Calculated properties

TiGaSb (space group Fdd2) by LDA -> calculated band gap 0.00 eV
W2CSi (space group P-6m2) by PET-MAD-S 1.6 (machine-learned potential) -> shear modulus (Hill average) 146.8 GPa, Young's modulus (Hill average) 374.6 GPa, elastic constant C11 430.6 GPa, elastic constant C12 154.8 GPa, elastic constant C13 224.5 GPa, elastic constant C33 443.9 GPa
2H-tungsten(IV) telluride, Se substitutional on Te, 1 in every 16 substituted by PET-OMAD-S (machine-learned potential) (remark: doubtful: it includes the strain energy of another functional's geometry) -> substitution energy -0.69 eV
tetragonal RbTlO (rubidium thallium oxide) (space group #129) by PBEsol -> lattice constant a 5.077 Å, lattice constant c 7.175 Å, density 5.493 g/cm³, mean distance to the nearest neighbour 2.310 Å, shortest distance between two atoms 2.067 Å
pyrite-type magnesium ditelluride, I substitutional on Te, 1 in every 16 substituted by PBE -> lattice constant a 7.124 Å, mean distance from the doped site to its 4 nearest neighbours 3.063 Å, change in volume per atom 0.793 %
trigonal Al2GaAs3 (aluminum gallium arsenide) (space group #156), (11-20) face, thickness t = 8.0 Å by PBE0@PBE -> electron affinity 3.63 eV
TaGeSi (space group C2) by PBEsol -> shortest distance between two atoms 2.561 Å
HfZrCN (space group Pmn21), neutral Zr-on-Hf antisite, 32-atom cell by PBE -> density of states within about 0.4 eV of the Fermi level 0.330 states/eV per atom
Pd-Ag compound PdAg3, (100)-oriented slab, thickness ~10 Å, Cd replacing the outermost Pd atoms by PBE -> mean distance to the nearest neighbour 2.865 Å, height between the outermost atoms 8.566 Å, distance from a replaced site to the nearest atom of the rest of the film 2.911 Å
monoclinic TaMnGe4 (tantalum manganese germanide) (space group #12), (100) face, thickness t = 4.1 Å by PET-OMat-S (machine-learned potential) -> surface energy 0.89 J/m2
tetragonal lead titanium oxide (space group #99), Cl substitutional on O (2-fold site), 1 in every 18 substituted by PBE -> net spin moment of the cell 1 μB, largest spin moment on one atom 0.166 μB
trigonal C4MoSi2W (space group #156), neutral missing C atom (next to 3 Mo and 1 Si), 32-atom supercell by PBEsol -> density of states within about 0.4 eV of the Fermi level 0.318 states/eV per atom
PbSb2O6-type CaSb2O6 (space group P-31m), (11-20) surface, 8.0 Å film by r²SCAN -> electron affinity 5.08 eV
Nb2Se7Ta2Te, free-standing 2D crystal by RPBE -> density of states within about 0.4 eV of the Fermi level 0.537 states/eV per atom
tetragonal ordered AlSb0.5As0.5 (space group #115) by r²SCAN -> bulk modulus 65 GPa
hafnium(IV) selenide, I substitutional on Se in a sheet, in-plane biaxial strain ε = -0.8%, substitution fraction 1/24 by LDA (remark: doubtful: it includes the strain energy of another functional's geometry) -> substitution energy -0.04 eV